## Fe3ZnC (Pm-3m), neutral Zn vacancy, 35-atom cell, from the pure elements
OFR2 results
remark: doubtful: it includes the strain energy of another functional's geometry
formation enthalpy: 2.37 eV

## HgZn3Te4 (Pmm2), neutral Te interstitial, 32-atom cell, from the pure elements
DFT (PBEsol) results
formation enthalpy: 2.16 eV

## tetragonal ordered Sn0.0625Ge0.0625Si0.875 (I-4m2), neutral Si vacancy (V_Si) (next to 4 Si), 32-atom cell, from the pure elements
SG4 results
formation enthalpy: 3.07 eV

## Cd3Hg3S5Te (Cm), neutral Te-on-S antisite (site 3 of 3), 36-atom cell, from the pure elements
SevenNet-l3i5 (machine-learned potential) results
formation enthalpy: 0.32 eV

## MgRuFeP2 (I-4m2), neutral Ru vacancy, 25-atom cell, from the pure elements
DFT-LDA results
remark: doubtful: it includes the strain energy of another functional's geometry
formation enthalpy: 1.48 eV

## triclinic Ge3Sb2Se3Te3 (P1), neutral O interstitial (O_i), 33-atom cell, from the pure elements
r²SCAN+rVV10 results
remark: doubtful: it includes the strain energy of another functional's geometry
formation enthalpy: -1.38 eV

## monoclinic AsSeCl (C2/m), neutral Se vacancy (V_Se), 36-atom cell, from the pure elements
rVV10 results
formation enthalpy: 1.20 eV

## monoclinic Mo3Re2S7Te3 (Cm), neutral antisite S on the Re sublattice (site 1 of 2), 30-atom cell, from the pure elements
rVV10 results
formation enthalpy: 1.93 eV